Task: estimate the r2SCAN result for Sr on La's site next to Sr on La's site in rhombohedral LaAlO3 [R-3c] (charge 0) (remark: such values missed their lab check).
Answer: initial-state O 1s core-level binding energy shift relative to the pristine crystal for an atom 4.4 Å from the defect center 0.27 eV, initial-state O 1s core-level binding energy shift relative to the pristine crystal for an atom 5.5 Å from the defect center 0.24 eV, initial-state O 1s core-level binding energy shift relative to the pristine crystal for an atom 5.6 Å from the defect center 0.24 eV and initial-state O 1s core-level binding energy shift relative to the pristine crystal for an atom 6.4 Å from the defect center 0.23 eV

Task: estimate the r2SCAN result for Ge on In's site next to Mg on In's site in bixbyite In2O3 [Ia-3] (charge 0, on the In site with 6 O at 2.18 Å and the In site with 6 O at 2.13 to 2.23 Å) (remark: such values missed their lab check).
Answer: initial-state O 1s core-level binding energy shift relative to the pristine crystal for an atom 1.3 Å from the defect center -0.12 eV, initial-state O 1s core-level binding energy shift relative to the pristine crystal for an atom 1.4 Å from the defect center -0.15 eV, initial-state O 1s core-level binding energy shift relative to the pristine crystal for an atom 2.5 Å from the defect center 0.21 eV, initial-state O 1s core-level binding energy shift relative to the pristine crystal, averaged over 2 atoms at 2.7 Å from the defect center (lower value of 2 inequivalent site types at that distance) -0.37 eV, initial-state ΔE_B(O 1s) w.r.t. perfect crystal (one atom at r = 2.7 Å from defect center, higher-valued of 2 site types at this r) 0.22 eV and initial-state O 1s core-level binding energy shift relative to the pristine crystal for an atom 3.1 Å from the defect center -0.37 eV

Q: What does r2SCAN give for Lu on Hf's site next to a vacancy of O in monoclinic HfO2 [P21/c] (charge +1, on the O site with 3 Hf at 2.04 to 2.14 Å) (remark: such values missed their lab check)?
A: The initial-state O 1s core-level binding-energy shift relative to the perfect crystal (single atom 3.1 Å from the defect center, highest value among 3 inequivalent sites at that distance) is 0.42 eV, the initial-state O 1s core-level binding energy shift relative to the pristine crystal for an atom 3.2 Å from the defect center is 0.77 eV, the initial-state O 1s core-level binding energy shift relative to the pristine crystal for an atom 3.3 Å from the defect center is 0.22 eV, the initial-state O 1s core-level binding energy shift relative to the pristine crystal for an atom 4.1 Å from the defect center is 0.21 eV, the initial-state O 1s core-level binding energy shift relative to the pristine crystal for an atom 4.5 Å from the defect center is 0.45 eV and the initial-state O 1s core-level binding energy shift relative to the pristine crystal for an atom 4.7 Å from the defect center is 0.31 eV.

Task: estimate the r2SCAN result for the F–vacancy complex (F_O–V_Ge) in alpha-quartz germanium dioxide [P3_121, #152] (q = -3) (remark: such values missed their lab check; an unsure alignment).
Answer: initial-state E_B(defective) − E_B(pristine) for O 1s, averaged over 2 atoms 2.6 Å from the defect center -2.66 eV, initial-state O 1s core-level binding energy shift relative to the pristine crystal for an atom 3.0 Å from the defect center -2.55 eV, initial-state Ge 2p core-level binding energy shift relative to the pristine crystal for an atom 3.3 Å from the defect center -1.78 eV, germanium 2p initial-state core-level shift (CLS) in binding energy with respect to the pristine crystal, for the one atom with the lower value among 2 inequivalent types 3.4 Å from the center of the defect -2.00 eV, initial-state ΔE_B(Ge 2p) w.r.t. perfect crystal (one atom at r = 3.4 Å from defect center, higher-valued of 2 site types at this r) -1.04 eV and initial-state O 1s core-level binding energy shift relative to the pristine crystal for an atom 3.7 Å from the defect center -1.19 eV